First-principles data

α-YAl$_{3}$; rev-vdW-DF2; unit-cell parameter a 6.293 Å; length of lattice vector c 4.562 Å [experiment: a = 6.276, c = 4.582 Å (Ni3Sn type, single crystal, X-ray diffraction)]
iron arsenide Fe$_{2}$As in P4/nmm; vdW-DF3-opt2; unit-cell parameter a 3.591 Å; length of lattice vector c 5.809 Å [experiment: a = 3.627, c = 5.973 Å (Cu2Sb type)]
zinc-blende GaN; DFT (LDA); unit-cell parameter a 4.455 Å [experiment: a = 4.51 Å (cubic)]
Pb$_{2}$Nb$_{2}$O$_{3}$(SeO$_{3}$)$_{4}$ in C2/c; DFT-PBE; unit-cell parameter a 26.996 Å; length of lattice vector b 7.216 Å; length of lattice vector c 7.842 Å